Simulation summary

monoclinic Mg2CoSn2 (P2_1/m)
functional: r2SCAN
Co 3d partial density of states at the Fermi level per eV per Co atom: 0.96
Sn 5s partial density of states at the Fermi level per eV per Sn atom: 0.041
Sn 5p partial density of states at the Fermi level per eV per Sn atom: 0.38

tetragonal ScAuAl2 (P4/mmm)
functional: r2SCAN
Sc 3d partial density of states at the Fermi level per eV per Sc atom: 0.62
Au 5d partial density of states at the Fermi level per eV per Au atom: 0.11
Al 3p partial density of states at the Fermi level per eV per Al atom: 0.21

Co2RhIr3 (R-3m)
functional: r2SCAN
Co 3d partial density of states at the Fermi level per eV per Co atom: 0.98
Rh 4d partial density of states at the Fermi level per eV per Rh atom: 1.02
Ir 5d partial density of states at the Fermi level per eV per Ir atom: 1.05

orthorhombic Ni5Sb (Cmme)
functional: r2SCAN
Ni 3d partial density of states at the Fermi level per eV per Ni atom: 1.20
Sb 5s partial density of states at the Fermi level per eV per Sb atom: 0.055
Sb 5p partial density of states at the Fermi level per eV per Sb atom: 0.25

orthorhombic LaAuAl (Pnma)
functional: r2SCAN
La 5d partial density of states at the Fermi level per eV per La atom: 1.08
La 4f partial density of states at the Fermi level per eV per La atom: 0.13
Au 5d partial density of states at the Fermi level per eV per Au atom: 0.12
Al 3p partial density of states at the Fermi level per eV per Al atom: 0.83

tetragonal Ti2Fe2CoRhGa2 (P-4m2)
functional: r2SCAN
Ti 3d partial density of states at the Fermi level per eV per Ti atom: 0.036
Fe 3d partial density of states at the Fermi level per eV per Fe atom: 0.095
Co 3d partial density of states at the Fermi level per eV per Co atom: 0.15
Rh 4d partial density of states at the Fermi level per eV per Rh atom: 0.011
Ga 4s partial density of states at the Fermi level per eV per Ga atom: 0.00
Ga 4p partial density of states at the Fermi level per eV per Ga atom: 0.008

monoclinic Pd2TiTe3 (P2_1/m)
functional: r²SCAN+rVV10
Pd 4d partial density of states at the Fermi level per eV per Pd atom: 0.57
Ti 3d partial density of states at the Fermi level per eV per Ti atom: 0.77
Te 5s partial density of states at the Fermi level per eV per Te atom: 0.010
Te 5p partial density of states at the Fermi level per eV per Te atom: 0.66

Mn3RhSe6 (R3)
functional: r2SCAN
Mn 3d partial density of states at the Fermi level per eV per Mn atom: 0.17
Rh 4d partial density of states at the Fermi level per eV per Rh atom: 0.22
Se 4p partial density of states at the Fermi level per eV per Se atom: 0.30